DFT results

* Al3 As1 In3 N4 Sb1 (Cm, #8): r2SCAN density 5.662 g/cc, nearest-neighbor distance averaged over all atoms 2.112 Å, lattice constant a 12.41 Å, lattice parameter b 3.348 Å, lattice constant c 10.47 Å, β angle of the conventional unit cell 113.9 degrees
* Ru4 Ti1 V3 (P4/mmm, #123): HSEsol density of states N(E) averaged over approximately EF ± 0.2 eV 0.827 states/eV per atom
* Ga3AsSe3Te3 (R3m): rVV10 E_f -0.2 eV per atom
* B1 Co2 Ge1 Y1 (I4mm, #107): r2SCAN density 7.158 g/cc, nearest-neighbor distance averaged over all atoms 2.259 Å, lattice constant a 3.716 Å, lattice constant c 9.751 Å, average distance from the Y site to its 12 nearest neighbors 2.919 Å